Simulation summary

Crystal, Symmetry, System, Functional, Result
α-GeTe, R3m, (01-12) surface, r2SCAN+D4, specific surface energy 0.33 J m-2
ordered MgTe0.75Se0.25, "P-4m2, #115", (100) face, r2SCAN+rVV10, semilocal EA 3.30 eV; ionization potential (semilocal DFT) 6.14 eV
TiNdLiO4, "P4/nmm, #129", -, DFT (r2SCAN), bulk modulus K 135 GPa
tetragonal HfO2, -, (102) face, DFT (r2SCAN), valence band maximum below the vacuum level 7.21 eV
Ga4SrO7, "C2/c, #15", -, hybrid DFT (HSE06), calculated direct gap Eg^dir 4.36 eV; calculated SOC-corrected band gap 4.36 eV
Zn2Ge2SbAs3, C2, (30-1) surface, r2SCAN+rVV10, specific surface energy 0.81 J m-2
CrP3O9, P21/c, -, r2SCAN+U, formation energy per atom -2.43 eV/atom
GaV3C, "Cmcm, #63", -, DFT (r2SCAN), elongation of the equilibrium crystal shape 1.05; flatness of the Wulff polyhedron 1.16; Wulff area fraction of the main facet family 40 %; weighted surface energy γ̄ (Wulff shape) 2.43 J m-2; 5 nm particle formation energy -0.248 eV/atom; sphericity of the Wulff shape 0.92
Cu2HgSiTe3Se, Cm, -, r2SCAN+rVV10, formation energy per atom -0.17 eV/atom
InSc3O, "Pm-3m, #221", (100) face, DFT (r2SCAN), r2SCAN molecular adsorption energy of N2 -4.56 eV
Cd8AgSb15, "C2, #5", -, r2SCAN+rVV10, theoretical density 6.32 g/cc; energy relative to competing phases 84 meV per atom; cohesive energy (E_coh) 2.28 eV/atom
GaTiSi, "Cmcm, #63", (010) face, DFT (r2SCAN), CO adsorption energy (r2SCAN) -1.63 eV